Calculated properties

Q: What does DFT (r2SCAN) give for tetragonal SrAl3Si in I4mm, #107?
A: The N_4d(E_F) of Sr in states/(eV·Sr atom) is 0.35, the N_3p(E_F) of Al in states/(eV·Al atom) is 0.20 and the N_3p(E_F) of Si in states/(eV·Si atom) is 0.20.

Q: What does DFT (r2SCAN) give for tetragonal Ti2Ir5GaB2 in P4/mbm, #127?
A: The N_3d(E_F) of Ti in states/(eV·Ti atom) is 0.61, the N_5d(E_F) of Ir in states/(eV·Ir atom) is 0.37, the N_4s(E_F) of Ga in states/(eV·Ga atom) is 0.042, the N_4p(E_F) of Ga in states/(eV·Ga atom) is 0.098 and the N_2p(E_F) of B in states/(eV·B atom) is 0.065.

Q: What does r²SCAN+rVV10 give for orthorhombic Cu(O2)F in C2221, #20?
A: The N_3d(E_F) of Cu in states/(eV·Cu atom) is 0.16, the N_2p(E_F) of O in states/(eV·O atom) is 0.14 and the N_2p(E_F) of F in states/(eV·F atom) is 0.020.

Task: estimate the DFT (r2SCAN) result for tetragonal Y2ScRh3 in P4/mmm, #123.
Answer: N_4d(E_F) of Y in states/(eV·Y atom) 0.28, N_3d(E_F) of Sc in states/(eV·Sc atom) 0.26 and N_4d(E_F) of Rh in states/(eV·Rh atom) 0.35

Task: estimate the DFT (r2SCAN) result for orthorhombic YNiRh2Si2 in Imma, #74.
Answer: N_4d(E_F) of Y in states/(eV·Y atom) 0.32, N_3d(E_F) of Ni in states/(eV·Ni atom) 0.44, N_4d(E_F) of Rh in states/(eV·Rh atom) 0.27 and N_3p(E_F) of Si in states/(eV·Si atom) 0.17

Task: estimate the DFT (r2SCAN) result for orthorhombic Ir2NbSi in Cmcm, #63.
Answer: N_5d(E_F) of Ir in states/(eV·Ir atom) 0.48, N_4d(E_F) of Nb in states/(eV·Nb atom) 0.38 and N_3p(E_F) of Si in states/(eV·Si atom) 0.15

Q: What does DFT (r2SCAN) give for orthorhombic K2Cr3As3 in Amm2, #38?
A: The N_3d(E_F) of Cr in states/(eV·Cr atom) is 0.33, the N_4s(E_F) of As in states/(eV·As atom) is 0.007 and the N_4p(E_F) of As in states/(eV·As atom) is 0.18.

Task: estimate the DFT (r2SCAN) result for tetragonal PtAu6Zn in I4/mmm, #139.
Answer: N_5d(E_F) of Pt in states/(eV·Pt atom) 0.32, N_5d(E_F) of Au in states/(eV·Au atom) 0.10 and N_3d(E_F) of Zn in states/(eV·Zn atom) 0.007

Q: What does DFT (r2SCAN) give for tetragonal PrAsSe in P4/nmm, #129?
A: The N_5d(E_F) of Pr in states/(eV·Pr atom) is 0.038, the N_4s(E_F) of As in states/(eV·As atom) is 0.007, the N_4p(E_F) of As in states/(eV·As atom) is 0.14 and the N_4p(E_F) of Se in states/(eV·Se atom) is 0.23.

Task: estimate the DFT (r2SCAN) result for trigonal Y3Pt2 in P-3m1, #164.
Answer: N_4d(E_F) of Y in states/(eV·Y atom) 0.47 and N_5d(E_F) of Pt in states/(eV·Pt atom) 0.094

Task: estimate the DFT (r2SCAN) result for Rh2Se3 in P-31c.
Answer: N_4d(E_F) of Rh in states/(eV·Rh atom) 0.32 and N_4p(E_F) of Se in states/(eV·Se atom) 0.22

Q: What does DFT (r2SCAN) give for tetragonal ZrRhAu2 in I4/mmm, #139?
A: The N_4d(E_F) of Zr in states/(eV·Zr atom) is 0.42, the N_4d(E_F) of Rh in states/(eV·Rh atom) is 0.22 and the N_5d(E_F) of Au in states/(eV·Au atom) is 0.057.

Q: What does DFT (r2SCAN) give for ScZr2Cu in P4mm?
A: The N_3d(E_F) of Sc in states/(eV·Sc atom) is 0.84, the N_4d(E_F) of Zr in states/(eV·Zr atom) is 0.75 and the N_3d(E_F) of Cu in states/(eV·Cu atom) is 0.089.

Task: estimate the DFT (r2SCAN) result for tetragonal LaHfNbIr2 in I-4m2, #119.
Answer: N_5d(E_F) of La in states/(eV·La atom) 0.72, N_4f(E_F) of La in states/(eV·La atom) 0.065, N_5d(E_F) of Hf in states/(eV·Hf atom) 0.46, N_4d(E_F) of Nb in states/(eV·Nb atom) 0.63 and N_5d(E_F) of Ir in states/(eV·Ir atom) 0.18

Task: estimate the DFT (r2SCAN) result for cubic MgPdAgAl in F-43m, #216.
Answer: N_4d(E_F) of Pd in states/(eV·Pd atom) 0.18, N_4d(E_F) of Ag in states/(eV·Ag atom) 0.050 and N_3p(E_F) of Al in states/(eV·Al atom) 0.51

Q: What does DFT (r2SCAN) give for eta-Nb4Ni2C?
A: The N_4d(E_F) of Nb in states/(eV·Nb atom) is 1.12, the N_3d(E_F) of Ni in states/(eV·Ni atom) is 1.01 and the N_2p(E_F) of C in states/(eV·C atom) is 0.14.

Q: What does DFT (r2SCAN) give for Hf2Co3Zn2 in C2/m?
A: The N_5d(E_F) of Hf in states/(eV·Hf atom) is 0.27, the N_3d(E_F) of Co in states/(eV·Co atom) is 0.20 and the N_3d(E_F) of Zn in states/(eV·Zn atom) is 0.007.

Task: estimate the DFT (r2SCAN) result for tetragonal IrIn6 in P4/mmm, #123.
Answer: N_5d(E_F) of Ir in states/(eV·Ir atom) 0.52, N_5s(E_F) of In in states/(eV·In atom) 0.10 and N_5p(E_F) of In in states/(eV·In atom) 0.28

Task: estimate the r²SCAN+rVV10 result for Bi2Cu2ScO4Te2 in I4/mmm.
Answer: N_5p(E_F) of Te in states/(eV·Te atom) 0.54

Task: estimate the DFT (r2SCAN) result for tetragonal SrCoZn2Ga in P4/mmm, #123.
Answer: N_4d(E_F) of Sr in states/(eV·Sr atom) 0.37, N_3d(E_F) of Co in states/(eV·Co atom) 0.76, N_3d(E_F) of Zn in states/(eV·Zn atom) 0.004, N_4s(E_F) of Ga in states/(eV·Ga atom) 0.008 and N_4p(E_F) of Ga in states/(eV·Ga atom) 0.22

Task: estimate the DFT (r2SCAN) result for orthorhombic SrAg5Ga7 in Imm2, #44.
Answer: N_4d(E_F) of Sr in states/(eV·Sr atom) 0.37, N_4d(E_F) of Ag in states/(eV·Ag atom) 0.054, N_4s(E_F) of Ga in states/(eV·Ga atom) 0.086 and N_4p(E_F) of Ga in states/(eV·Ga atom) 0.27

Q: What does DFT (r2SCAN) give for NiPt2Au in P4mm?
A: The N_3d(E_F) of Ni in states/(eV·Ni atom) is 1.18, the N_5d(E_F) of Pt in states/(eV·Pt atom) is 0.68 and the N_5d(E_F) of Au in states/(eV·Au atom) is 0.13.

Q: What does DFT (r2SCAN) give for monoclinic Hf4Ti2C3P3 in C2/c, #15?
A: The N_5d(E_F) of Hf in states/(eV·Hf atom) is 0.58, the N_3d(E_F) of Ti in states/(eV·Ti atom) is 1.06, the N_2p(E_F) of C in states/(eV·C atom) is 0.096 and the N_3p(E_F) of P in states/(eV·P atom) is 0.18.

Task: estimate the DFT (r2SCAN) result for tetragonal Hf3ZrMn2 in P4/mmm, #123.
Answer: N_5d(E_F) of Hf in states/(eV·Hf atom) 0.80, N_4d(E_F) of Zr in states/(eV·Zr atom) 0.71 and N_3d(E_F) of Mn in states/(eV·Mn atom) 0.47